Calculated properties

At the DFT-HSE06 level, the Zn_Tl defect (site 1 of 2) in monoclinic K1 Na1 O2 Tl2 (space group Cm, No. 8) (on 1 of 12 sublattice sites) (remark: doubtful: it includes the strain energy of another functional's geometry) shows an energy of substitution of 0.21 eV.